Calculated properties

the gas-phase protolysis of cobalt acetylacetonate, Co(acac)2, by HI to give Co(acac)I + Hacac (enol) (Hacac: acetylacetone (enol), acac: acetylacetonate) was studied in ωB97M-V//ωB97X-D3(BJ) (remark: this method missed its lab check on activation energies; the saddle lies below the separated products), where its 298 K activation enthalpy along the spin-quartet route from the free reactants equals -7.2 kJ/mol. gaseous Sb(NMe2)3 (name: tris(dimethylamido)antimony) was studied in binary-encounter-Bethe (BEB) theory on G0W0 levels//ωB97X-D3(BJ) (remark: not checked against measurements), where its electron collisional ionisation rate coefficient in a Maxwellian plasma with kT_e = 2 eV equals 1.4e-15 m³/s, its electron collisional ionisation rate coefficient in a Maxwellian plasma with kT_e = 3 eV equals 8.8e-15 m³/s, its electron collisional ionisation rate coefficient in a Maxwellian plasma with kT_e = 5 eV equals 4.9e-14 m³/s and its electron collisional ionisation rate coefficient in a Maxwellian plasma with kT_e = 10 eV equals 2.3e-13 m³/s. Within transition-state theory on r2SCAN+rVV10, a single Zn adatom at a B step (with a triangular microfacet) of Ir(111) (remark: this method missed its lab check on barriers; the program warned about an electronic state) is found to have a rate constant k(25 °C) per path for hops along the step's lower edge of 1.6e+07 s⁻¹, a rate constant k(100 °C) per path for hops along the step's lower edge of 1.7e+08 s⁻¹, a rate constant k(250 °C) per path for hops along the step's lower edge of 2.5e+09 s⁻¹ and a rate constant k(400 °C) per path for hops along the step's lower edge of 1.1e+10 s⁻¹. an intermediate complex in the ligand exchange GaH(C2H5)2 + BH3 → GaH2(C2H5) + BH2CH2CH3 in the gas phase (spin multiplicity 1, containing both the breaking and the forming bonds) was studied in ωB97X-D3(BJ), where its molar entropy at 298 K and 1 bar referenced to the isolated reactants equals -163.3 J/(mol K), its additional inter-reactant Ga–B bond distance equals 2.22 Å, its order of the additional gallium-boron bond between the two reacting species from Mayer analysis equals 0.31 and its total Hirshfeld charge of the reactant 1 fragment equals 0.25 e. Within RPBE, Cl at the asymmetric 104° grain boundary (2 -3 5)/(-1 0 -1) in MnP-type NiSi (lowest arrangement found, 3.16 solute atoms per nm²) (remark: not checked against measurements; the solute changed the boundary's structure; counted from an added atom in the bulk, though it's lower there on a host's site; a lower structure may exist) is found to have a segregation energy from an interstitial site in bulk NiSi (negative if bound) (mean per solute atom) of -4.17 eV. Hf substituting for Ru in amorphous Ru70Ta30 (arithmetic mean over sites) was studied in r²SCAN (remark: not checked against measurements; a learned potential made the glass; some hops differ from the host atom's; only 2 sites gave a value; sites were chosen for an easy hop of the host's atom), where its binding energy to a neighboring Ru vacancy (positive = attractive) equals 0.85 eV. A defect pair of Sn substituting for Hf and C substituting for O (Sn_Hf–C_O) in monoclinic HfO2 (on O bonded to 3 Hf at 2.08 Å on average, magnetization 0 μB per cell at charge +2 and 1 μB per cell at charge +1, not the lowest-energy form at charge +1) was studied in DD-r2SCAN + one-dimensional multiphonon theory with HSE06 coupling (remark: it has rearranged away from the named sites; one charge is never the lowest (negative U); from an extrapolated curve; near or past the s-wave limit, so it only shows fast capture; such values missed their lab check badly, and real capture can be far faster), where its direct multiphonon electron capture cross-section at 300 K, charge state +2 equals 8.8e-14 cm². Within r2SCAN molecular dynamics, one impact of a neutral 25 eV Ne atom on Si(100)-(2×1), with one F on each dimer atom (incident along the normal, on a line that passes 1.31 Å from Si 2.5 Å below the top and 0.63 Å from Si 3.9 Å below the top, slab at 0 K, depths below the host's highest atom, negative above it) (remark: one trajectory, not a mean) is found to have a kinetic energy (KE) of the substrate atoms at a simulation time of 0.8 fs of 0.00 eV, a kinetic energy (KE) of the substrate atoms at a simulation time of 5 fs of 0.00 eV, a kinetic energy (KE) of the substrate atoms at a simulation time of 9.3 fs of 0.00 eV, a kinetic energy (KE) of the substrate atoms at a simulation time of 13.5 fs of 0.02 eV, a kinetic energy (KE) of the substrate atoms at a simulation time of 17.7 fs of 0.05 eV and a kinetic energy (KE) of the substrate atoms at a simulation time of 22 fs of 0.06 eV.